monoclinic zirconium(IV) oxide (P21/c), Ru_Zr center, charge -3, spin 1/2, about C1 symmetry, nucleus: Zr with 7 O at 2.01 to 2.30 Å and 1 Ru at 2.79 Å, 2.79 Å from the atom with the most spin
functional: HSE06
remark: hardly checked against measurements for such a metal; this charge is never the stable one; the isotropic part lacks core polarization
Zr-91 spin-dipolar hyperfine constant A_dip (A∥ = A_iso + 2A_dip): 0.71 MHz